First-principles data

KGeH3 in Pnma, no. 62 / r²SCAN / Bader charge of H: -0.46 e
NaPdH3 in Pm-3m, no. 221 / r²SCAN / Bader charge of H: -0.27 e
NaGaH4 in Cmcm / r²SCAN / Bader charge of H: -0.49 e
K3AuH5 in I4/mcm, no. 140 / GGA-PBEsol / Bader charge of H: -0.35 e